compound	space group	functional	volume [Å³ per atom]
magnesium fluoroborate	P2$_1$, No. 4	DFT (r2SCAN)	12.9